Calculated properties

Calculations on NbAl3 in I4/mmm (D022 structure, in shear on (001) along [110], other stresses relaxed) with r²SCAN yield a length of the most stretched Nb–Al bond at 0% shear strain of 2.875 angstrom, a length of the most stretched Nb–Al bond at 1.4% shear strain of 2.890 angstrom, a length of the most stretched Nb–Al bond at 3.5% shear strain of 2.915 angstrom, a length of the most stretched Nb–Al bond at 7% shear strain of 2.960 angstrom, a length of the most stretched Nb–Al bond at 10.5% shear strain of 3.009 angstrom and a length of the most stretched Nb–Al bond at 14% shear strain of 3.062 angstrom.